Simulation summary

gaseous Si(allyl)Cl3, name: (allyl)trichlorosilane by ωB97M-V without VV10//ωB97X-D3(BJ) (remark: not checked against measurements) → mean static electronic polarisability 15.1 Å^3
gaseous MoH2Cl, name: chlorodihydridomolybdenum by ωB97M-V without VV10//ωB97X-D3(BJ) (remark: not checked against measurements) → mean static electronic polarisability 9.13 Å^3
gaseous TiF2(NH3), name: amminedifluorotitanium by ωB97M-V without VV10//ωB97X-D3(BJ) (remark: not checked against measurements) → mean static electronic polarisability 8.00 Å^3
gaseous RuOF4, name: tetrafluorooxoruthenium by ωB97M-V without VV10//ωB97X-D3(BJ) (remark: not checked against measurements) → mean static electronic polarisability 6.73 Å^3
gaseous SeMeCl, name: chloro(methyl)selenium by ωB97M-V without VV10//ωB97X-D3(BJ) (remark: not checked against measurements) → mean static electronic polarisability 8.47 Å^3
gaseous Ni(CO)2(PMe3), name: dicarbonyl(trimethylphosphine)nickel by ωB97M-V without VV10//ωB97X-D3(BJ) (remark: not checked against measurements) → mean static electronic polarisability 18.6 Å^3
gaseous InCl2(OCH2CF3), name: dichloro(2,2,2-trifluoroethoxo)indium by ωB97M-V without VV10//ωB97X-D3(BJ) (remark: not checked against measurements) → mean static electronic polarisability 13.5 Å^3
gaseous Ge(OEt)3, name: triethoxogermanium by ωB97M-V without VV10//ωB97X-D3(BJ) (remark: not checked against measurements) → mean static electronic polarisability 18.1 Å^3
gaseous SeMe(SMe), name: (methanethiolato)(methyl)selenium by ωB97M-V without VV10//ωB97X-D3(BJ) (remark: not checked against measurements) → mean static electronic polarisability 11.6 Å^3
gaseous MnS, name: manganese monosulfide by ωB97M-V without VV10//ωB97X-D3(BJ) (remark: not checked against measurements) → mean static electronic polarisability 10.1 Å^3
gaseous AlMe2(CH2Ph), name: (benzyl)dimethylaluminium by ωB97M-V without VV10//ωB97X-D3(BJ) (remark: not checked against measurements) → mean static electronic polarisability 20.0 Å^3
gaseous AlCl2(PH3), name: dichloro(phosphine)aluminium by ωB97M-V without VV10//ωB97X-D3(BJ) (remark: not checked against measurements) → mean static electronic polarisability 14.0 Å^3
gaseous SrF, name: strontium monofluoride by ωB97M-V without VV10//ωB97X-D3(BJ) (remark: not checked against measurements) → mean static electronic polarisability 23.3 Å^3
gaseous SiClI, name: chloroiodosilylene by ωB97M-V without VV10//ωB97X-D3(BJ) (remark: not checked against measurements) → mean static electronic polarisability 12.0 Å^3
gaseous BN, name: boron mononitride by ωB97M-V without VV10//ωB97X-D3(BJ) (remark: not checked against measurements) → mean static electronic polarisability 3.40 Å^3
gaseous WO(OH), name: hydroxooxotungsten by ωB97M-V without VV10//ωB97X-D3(BJ) (remark: not checked against measurements) → mean static electronic polarisability 7.64 Å^3